Task: estimate the PET-OMat-S (machine-learned potential) result for ordered Ta0.5Nb0.5As (space group Imm2) ((001) biaxial strain, ε = -1%).
Answer: minimum optical phonon frequency ω_min at the Γ point (imaginary modes negative) 131.6 cm-1